First-principles data

## clean copper (100) surface, ordered monolayer of the phosphonic acid C12H11O3P (R-PO(OH)2 → RPO3H* + ½ H2, R = biphenyl-4-yl), areal density 5.26 nm⁻², 2-molecule supercell
optB88-vdW on rev-vdW-DF2 geometries results
remark: this kind of calculation missed its lab check; such changes were mostly too negative; noisy by about 0.05 eV; a proton has passed between the heads, so the equation gives their average form
ΔWF upon coating: -1.58 eV